Computed values

In experiments on AlLaO3 (pseudocubic perovskite, R-3c), the density is 6.51 g/cm³ (single crystal, 298 K).
Task: estimate the DFT (PBEsol) result for AlLaO3 in Imma, no. 74.
Answer: unit cell dimension a 5.339 Å, unit-cell parameter b 7.539 Å, lattice constant c 5.362 Å, theoretical density 6.583 g/cm³, mean NN distance 2.010 Å and shortest O nearest-neighbour distance 1.899 Å

Experimentally, BiSb (R-3m) has a density of 8.392 g/cm³ (284.15 K, specific gravity of Bi-Sb alloy).
Q: What does DFT-LDA give for BiSb in R3m, no. 160?
A: The unit cell dimension a is 4.410 Å, the lattice constant c is 11.27 Å, the theoretical density is 8.683 g/cm³, the mean NN distance is 2.989 Å and the closest interatomic contact involving bismuth is 2.989 Å.

In experiments on ScYO3 (perovskite, Pnma) at ambient pressure, the density is 4.931 g/cm³ (from unit-cell volume).
Task: estimate the r2SCAN meta-GGA result for ScYO3 in R-3c, no. 167 (at 3 gigapascals).
Answer: unit cell dimension a 5.623 Å, lattice constant c 13.48 Å, theoretical density 4.909 g/cm³, mean NN distance 2.094 Å, shortest O nearest-neighbour distance 2.073 Å and maximum first-shell O–neighbour separation r_max 2.177 Å

As measured, SiO2 (Fd-3m) has a = 7.18 Å (cristobalite, single crystal, cubic) and a density of 2.2 g/cm³ (β-cristobalite).
Q: What does DFT (PBEsol) give for SiO2 in Fd-3m?
A: The unit cell dimension a is 7.435 Å, the theoretical density is 1.942 g/cm³, the mean NN distance is 1.610 Å, the shortest Si nearest-neighbour distance is 1.610 Å and the maximum first-shell Si–neighbour separation r_max is 1.610 Å.

Q: What does r2SCAN meta-GGA give for GaInO3 in R3c, no. 161 (biaxially strained by -1.6% in the (11-20) plane)?
A: The unit cell dimension a is 5.219 Å, the lattice constant c is 13.60 Å, the theoretical density is 7.120 g/cm³, the mean NN distance is 1.968 Å, the shortest In nearest-neighbour distance is 2.098 Å and the maximum first-shell In–neighbour separation r_max is 2.270 Å.

When ZrN (Fm-3m) is measured, a = 4.577 Å (fcc) and the density is 7.3 g/cm³ (rocksalt, X-ray density).
Q: What does DFT (PBEsol) give for rocksalt ZrN in Fm-3m, no. 225?
A: The unit cell dimension a is 4.552 Å, the theoretical density is 7.413 g/cm³ and the mean NN distance is 2.276 Å.

Q: What does DFT (PBEsol) give for Au3InO2 in Pmma, no. 51?
A: The unit cell dimension a is 7.878 Å, the unit-cell parameter b is 5.900 Å, the lattice constant c is 4.791 Å, the theoretical density is 11.00 g/cm³ and the mean NN distance is 2.089 Å.

Q: What does DFT (PBEsol) give for Li2TaNbO6 in R-3 (-2.4% uniaxial strain along [0001])?
A: The unit cell dimension a is 5.207 Å, the lattice constant c is 13.40 Å, the theoretical density is 6.078 g/cm³, the mean NN distance is 1.979 Å, the shortest Ta nearest-neighbour distance is 1.978 Å and the maximum first-shell Ta–neighbour separation r_max is 1.978 Å.

Q: What does r2SCAN meta-GGA give for ordered Sn0.5Ge0.25Si0.25 in C2/m, no. 12?
A: The unit cell dimension a is 8.482 Å, the unit-cell parameter b is 8.592 Å, the lattice constant c is 6.118 Å, the theoretical density is 5.038 g/cm³, the mean NN distance is 2.537 Å and the lattice parameter β (conventional cell) is 90.03 °.

Q: What does DFT (PBE) give for Al2Sc3YN6 in C2, no. 5?
A: The unit cell dimension a is 5.534 Å, the unit-cell parameter b is 9.384 Å, the lattice constant c is 5.526 Å, the theoretical density is 4.485 g/cm³, the mean NN distance is 2.139 Å and the lattice parameter β (conventional cell) is 111.0 °.

Q: What does DFT (PBEsol) give for AgMn3N in P-4m2, no. 115 (biaxially strained by +1% in the (001) plane)?
A: The unit cell dimension a is 3.949 Å, the lattice constant c is 3.769 Å, the theoretical density is 8.100 g/cm³, the mean NN distance is 2.081 Å, the shortest Ag nearest-neighbour distance is 2.683 Å and the maximum first-shell Ag–neighbour separation r_max is 2.792 Å.

Q: What does PBE+D3(BJ) give for GaInSeTe in P-6m2, no. 187 (biaxially strained by -0.5% in the (0001) plane)?
A: The unit cell dimension a is 4.024 Å, the lattice constant c is 16.77 Å, the theoretical density is 5.525 g/cm³, the mean NN distance is 2.643 Å, the shortest Se nearest-neighbour distance is 2.555 Å and the maximum first-shell Se–neighbour separation r_max is 2.555 Å.

When NiSi (orthorhombic, Pnma) is measured, the density is 5.97 g/cm³ (calculated from X-ray lattice constants).
Task: estimate the DFT (PBE) result for B20 NiSi in P2_13, no. 198.
Answer: unit cell dimension a 4.519 Å, theoretical density 6.247 g/cm³ and mean NN distance 2.365 Å

Experimentally, unstrained Mo2N (tetragonal, I41/amd) has a = 4.21, c = 8.06 Å. Experimentally, unstrained Mo2N (β, tetragonal, I41/amd) has a density of 9.3 g/cm³.
Task: estimate the DFT (PBE) result for Mo2N in I41/amd (-1% biaxial strain in the (110) plane).
Answer: unit cell dimension a 4.249 Å, lattice constant c 7.936 Å, theoretical density 9.547 g/cm³, mean NN distance 2.081 Å, shortest Mo nearest-neighbour distance 2.081 Å and maximum first-shell Mo–neighbour separation r_max 2.127 Å

Task: estimate the DFT (PBEsol) result for AuTlTe2 in I-4m2.
Answer: unit cell dimension a 3.753 Å, lattice constant c 16.23 Å, theoretical density 9.538 g/cm³, mean NN distance 2.862 Å, shortest Au nearest-neighbour distance 2.678 Å and maximum first-shell Au–neighbour separation r_max 2.678 Å

Measurements on unstrained CuO (C2/c) find a density of 6.4 g/cm³ (293 to 298 K).
Q: What does r2SCAN meta-GGA give for CuO in P42/mmc (+0.8% biaxial strain in the (001) plane)?
A: The unit cell dimension a is 2.922 Å, the lattice constant c is 5.106 Å, the theoretical density is 6.061 g/cm³, the mean NN distance is 1.940 Å, the shortest O nearest-neighbour distance is 1.940 Å and the maximum first-shell O–neighbour separation r_max is 1.940 Å.

Task: estimate the DFT (PBE) result for Cd6S3Se2Te in P4/mmm, no. 123 (at 6 gigapascals).
Answer: unit cell dimension a 3.930 Å, lattice constant c 16.64 Å, theoretical density 6.824 g/cm³, mean NN distance 2.727 Å, shortest S nearest-neighbour distance 2.732 Å and maximum first-shell S–neighbour separation r_max 2.850 Å

Task: estimate the rVV10 result for AlBN2 in P-6m2, no. 187.
Answer: unit cell dimension a 2.879 Å, theoretical density 2.165 g/cm³ and mean NN distance 1.662 Å

In the lab, Ni2La (Fd-3m) shows a = 7.387 Å (MgCu2 type).
Q: What does DFT (PBE) give for cubic Laves phase Ni2La?
A: The unit cell dimension a is 7.374 Å, the theoretical density is 8.491 g/cm³, the mean NN distance is 2.757 Å, the shortest La nearest-neighbour distance is 3.057 Å and the maximum first-shell La–neighbour separation r_max is 3.193 Å.

Task: estimate the DFT (PBE) result for ordered In0.5Ga0.5Te in I222, no. 23.
Answer: unit cell dimension a 7.006 Å, unit-cell parameter b 8.395 Å, lattice constant c 8.490 Å, theoretical density 5.850 g/cm³, mean NN distance 2.911 Å and shortest Ga nearest-neighbour distance 2.693 Å

Q: What does DFT (PBEsol) give for ordered Nb0.8Ta0.2N in P-6m2, no. 187 (+2% uniaxial strain parallel to [0001])?
A: The unit cell dimension a is 2.922 Å, the lattice constant c is 14.59 Å, the theoretical density is 9.586 g/cm³, the mean NN distance is 2.228 Å, the shortest N nearest-neighbour distance is 2.226 Å and the maximum first-shell N–neighbour separation r_max is 2.237 Å.

Task: estimate the DFT (PBEsol) result for Mg2Zn3O5 in Cm.
Answer: unit cell dimension a 10.71 Å, unit-cell parameter b 3.240 Å, lattice constant c 7.880 Å, theoretical density 4.550 g/cm³, mean NN distance 1.970 Å and lattice parameter β (conventional cell) 119.9 °

Task: estimate the DFT (PBE) result for Fe3PtNi3 in R3m (-1.2% biaxial strain in the (0001) plane).
Answer: unit cell dimension a 2.573 Å, lattice constant c 44.15 Å, theoretical density 10.60 g/cm³, mean NN distance 2.501 Å, shortest Ni nearest-neighbour distance 2.480 Å and maximum first-shell Ni–neighbour separation r_max 2.722 Å

Task: estimate the DFT (PBEsol) result for Cd2CuO3 in Immm (-0.5% biaxial strain in the (100) plane).
Answer: unit cell dimension a 3.174 Å, unit-cell parameter b 3.742 Å, lattice constant c 12.07 Å, theoretical density 7.792 g/cm³, mean NN distance 2.023 Å and shortest Cu nearest-neighbour distance 1.871 Å

Q: What does PBE+U give for Fe3CrMn2O8 in R-3m, no. 166?
A: The unit cell dimension a is 6.086 Å and the lattice constant c is 14.96 Å.

Q: What does PBE+D3(BJ) give for La2Na2SbCl5 in I4/mmm, no. 139 (at 8 gigapascals)?
A: The unit cell dimension a is 5.690 Å, the lattice constant c is 16.44 Å, the theoretical density is 3.885 g/cm³, the mean NN distance is 2.755 Å, the shortest Na nearest-neighbour distance is 2.937 Å and the maximum first-shell Na–neighbour separation r_max is 3.394 Å.

Task: estimate the r2SCAN meta-GGA result for Ru2NbZrSi2 in Pm, no. 6 (biaxially strained by +2% in the (010) plane).
Answer: unit cell dimension a 6.680 Å, unit-cell parameter b 3.659 Å, lattice constant c 11.40 Å, theoretical density 7.907 g/cm³, mean NN distance 2.546 Å and shortest Si nearest-neighbour distance 2.393 Å

Task: estimate the DFT (PBEsol) result for BaCs in C2/m, no. 12 (+1% uniaxial strain parallel to [010]).
Answer: unit cell dimension a 9.401 Å, unit-cell parameter b 28.65 Å, lattice constant c 4.569 Å, theoretical density 2.917 g/cm³, mean NN distance 4.480 Å and shortest Cs nearest-neighbour distance 4.390 Å

Task: estimate the r2SCAN meta-GGA result for Cd4SSe2Te in P3m1, no. 156 (biaxially strained by -1% in the (0001) plane).
Answer: unit cell dimension a 4.329 Å, lattice constant c 14.39 Å, theoretical density 5.456 g/cm³, mean NN distance 2.634 Å, shortest Te nearest-neighbour distance 2.766 Å and maximum first-shell Te–neighbour separation r_max 2.829 Å

Task: estimate the rev-vdW-DF2 result for TaSi3C2Ge2 in P3m1, no. 156 (at 6 gigapascals).
Answer: unit cell dimension a 2.977 Å, lattice constant c 14.81 Å, theoretical density 6.347 g/cm³, mean NN distance 2.118 Å and mean first-shell distance ⟨R⟩ for the Ta site 2.092 Å

Q: What does DFT (PBE) give for AuCoSe4 in P2_1/c, no. 14?
A: The unit cell dimension a is 6.506 Å, the unit-cell parameter b is 6.015 Å, the lattice constant c is 6.045 Å, the theoretical density is 8.040 g/cm³, the mean NN distance is 2.453 Å and the lattice parameter β (conventional cell) is 93.08 °.

Q: What does PBE+D3(BJ) give for Mo3NbS7Se in P3m1, no. 156 (at 8 gigapascals)?
A: The unit cell dimension a is 3.133 Å, the lattice constant c is 22.72 Å, the theoretical density is 5.883 g/cm³, the mean NN distance is 2.399 Å, the shortest Se nearest-neighbour distance is 2.500 Å and the maximum first-shell Se–neighbour separation r_max is 2.500 Å.